Simulation summary

PBE gives a neutral Sn vacancy (site 1 of 2) in Sn4Ge2HfSiO16 (space group Fmmm) (24-atom cell) an average outward displacement of the defect's nearest neighbors of 0.102 angstrom and a largest host-atom relaxation distance of 0.262 angstrom.
PBE+D3(BJ) gives a neutral S monovacancy (site 2 of 2) in SnSSe (space group P3m1, no. 156) (24 atoms per supercell) an average outward displacement of the defect's nearest neighbors of 0.025 angstrom and a largest host-atom relaxation distance of 0.702 angstrom.
r²SCAN gives a neutral Si monovacancy in β-cristobalite silicon(IV) oxide (space group I4̄2d, no. 122) (24 atoms per supercell) an average outward displacement of the defect's nearest neighbors of 0.104 angstrom and a largest host-atom relaxation distance of 0.211 angstrom.
PBEsol gives a neutral Sr monovacancy in strontium disilicide (SrSi₂) (space group R3̄m, no. 166) (36 atoms per supercell) an average outward displacement of the defect's nearest neighbors of 0.008 angstrom and a largest host-atom relaxation distance of 0.145 angstrom.
r²SCAN predicts that a neutral Te monovacancy in B1 lead monotelluride (32 atoms per supercell) has an average outward displacement of the defect's nearest neighbors of -0.147 angstrom and a largest host-atom relaxation distance of 0.535 angstrom.
PBE predicts that a neutral Si antisite on the Ge site (site 1 of 5) in SiGe₅N₈ (space group Pm, no. 6) (42 atoms per supercell) has an average outward displacement of the defect's nearest neighbors of -0.091 angstrom and a largest host-atom relaxation distance of 0.101 angstrom.
PBEsol gives a neutral Ba monovacancy in BaRh₂AsP (space group I4mm, no. 107) (25 atoms per supercell) an average outward displacement of the defect's nearest neighbors of -0.026 angstrom and a largest host-atom relaxation distance of 0.187 angstrom.
PBEsol gives a neutral Nb monovacancy in Li₂TaNbO₆ (space group R3, no. 146) (40 atoms per supercell) an average outward displacement of the defect's nearest neighbors of 0.276 angstrom and a largest host-atom relaxation distance of 0.668 angstrom.
PBE gives a neutral Hf vacancy in CuHf2Sb3 (space group P-4m2) (24-atom cell) an average outward displacement of the defect's nearest neighbors of -0.018 angstrom and a largest host-atom relaxation distance of 0.233 angstrom.
r²SCAN gives a neutral Cr monovacancy in magnesium chromite (MgCr₂O₄) (space group I4₁/amd, no. 141) (28 atoms per supercell) an average outward displacement of the defect's nearest neighbors of 0.175 angstrom and a largest host-atom relaxation distance of 0.251 angstrom.
PBE predicts that a neutral In-on-Al antisite (site 1 of 2) in In2GaAl2P5 (space group Cm) (30-atom cell) has an average outward displacement of the defect's nearest neighbors of 0.148 angstrom and a largest host-atom relaxation distance of 0.150 angstrom.
LDA gives a neutral Ge monovacancy in LaCo₂Ge (space group R3̄m, no. 166) (32 atoms per supercell) an average outward displacement of the defect's nearest neighbors of -0.155 angstrom and a largest host-atom relaxation distance of 0.184 angstrom.
LDA predicts that a neutral Sc antisite on the Se site (next to 2 Sc and 2 Zr) in Sc₂ZrAs₂Se₂ (space group Pmmm, no. 47) (28 atoms per supercell) has an average outward displacement of the defect's nearest neighbors of 0.101 angstrom and a largest host-atom relaxation distance of 0.160 angstrom.
PBEsol predicts that a neutral Nb vacancy in TaNbS2F4 (space group P4/mmm) (32-atom cell) has an average outward displacement of the defect's nearest neighbors of 0.154 angstrom and a largest host-atom relaxation distance of 0.183 angstrom.
PBEsol predicts that a neutral Co monovacancy in CoNiSi₄ (space group P4/mmm, no. 123) (24 atoms per supercell) has an average outward displacement of the defect's nearest neighbors of -0.020 angstrom and a largest host-atom relaxation distance of 0.220 angstrom.
PBE predicts that a neutral Ge-on-Si antisite (site 2 of 3) in Ge7Si3 (space group R3m) (30-atom cell) has an average outward displacement of the defect's nearest neighbors of 0.044 angstrom and a largest host-atom relaxation distance of 0.045 angstrom.
PBE gives a neutral Ga antisite on the In site (site 1 of 4) in In₅Ga₃N₈ (space group P4̄, no. 81) (32 atoms per supercell) an average outward displacement of the defect's nearest neighbors of -0.156 angstrom and a largest host-atom relaxation distance of 0.158 angstrom.
PBE gives a neutral Cs monovacancy in cubic caesium silver antimony chloride (30 atoms per supercell) an average outward displacement of the defect's nearest neighbors of 0.054 angstrom and a largest host-atom relaxation distance of 0.131 angstrom.
PBE gives a neutral Sc antisite on the In site in ScInN₂ (space group R3̄m, no. 166) (32 atoms per supercell) an average outward displacement of the defect's nearest neighbors of -0.041 angstrom and a largest host-atom relaxation distance of 0.060 angstrom.
LDA predicts that a neutral In monovacancy in Sc₃InN₄ (space group Pm3̄m, no. 221) (32 atoms per supercell) has an average outward displacement of the defect's nearest neighbors of 0.066 angstrom and a largest host-atom relaxation distance of 0.066 angstrom.
PBEsol gives a neutral Si monovacancy (next to 4 Sn) in SiSn (space group R3̄m, no. 166) (32 atoms per supercell) an average outward displacement of the defect's nearest neighbors of -0.341 angstrom and a largest host-atom relaxation distance of 0.470 angstrom.
PBE predicts that a neutral Ga antisite on the In site (site 3 of 5) in In₅GaP₆ (space group P3m1, no. 156) (36 atoms per supercell) has an average outward displacement of the defect's nearest neighbors of -0.137 angstrom and a largest host-atom relaxation distance of 0.160 angstrom.
PBE+D3(BJ) gives a neutral S monovacancy (site 1 of 5) in TiSn₃S₅Se₃ (space group P3m1, no. 156) (36 atoms per supercell) an average outward displacement of the defect's nearest neighbors of 0.045 angstrom and a largest host-atom relaxation distance of 0.689 angstrom.
PBE predicts that a neutral O vacancy (site 4 of 4) in GeSi3O8 (space group C2) (24-atom cell) has an average outward displacement of the defect's nearest neighbors of -0.312 angstrom and a largest host-atom relaxation distance of 0.723 angstrom.
PBEsol predicts that a neutral P-on-Ga antisite in GaAlPSb (space group P3m1) (36-atom cell) has an average outward displacement of the defect's nearest neighbors of 0.020 angstrom and a largest host-atom relaxation distance of 0.130 angstrom.
PBE+D3(BJ) predicts that a neutral Br monovacancy in Sr₂CuO₂Br₂ (space group I4/mmm, no. 139) (35 atoms per supercell) has an average outward displacement of the defect's nearest neighbors of 0.058 angstrom and a largest host-atom relaxation distance of 0.089 angstrom.
r²SCAN gives a neutral Si monovacancy (site 2 of 7) in HfSi₇C₈ (space group Pm, no. 6) (32 atoms per supercell) (remark: doubtful: the cell, or its vacuum, may be too small for this result) an average outward displacement of the defect's nearest neighbors of 0.239 angstrom and a largest host-atom relaxation distance of 1.149 angstrom.
PBEsol gives a neutral Mo monovacancy in W₃Mo (space group P2/m, no. 10) (32 atoms per supercell) an average outward displacement of the defect's nearest neighbors of -0.016 angstrom and a largest host-atom relaxation distance of 0.030 angstrom.
PBEsol gives a neutral In antisite on the Mg site in MgInAlO₄ (space group R3m, no. 160) (28 atoms per supercell) an average outward displacement of the defect's nearest neighbors of 0.097 angstrom and a largest host-atom relaxation distance of 0.135 angstrom.
PBE predicts that a neutral Ag vacancy in Li2AgAlN2 (space group Pmn21) (24-atom cell) has an average outward displacement of the defect's nearest neighbors of -0.230 angstrom and a largest host-atom relaxation distance of 1.987 angstrom.
PBE gives a neutral N monovacancy in ScTaN₂ (space group P6₃/mmc, no. 194) (32 atoms per supercell) an average outward displacement of the defect's nearest neighbors of 0.027 angstrom and a largest host-atom relaxation distance of 0.037 angstrom.
PBE predicts that a neutral F monovacancy (2-fold site) in magnesium difluoride (MgF₂) (space group Imma, no. 74) (24 atoms per supercell) has an average outward displacement of the defect's nearest neighbors of -0.103 angstrom and a largest host-atom relaxation distance of 0.103 angstrom.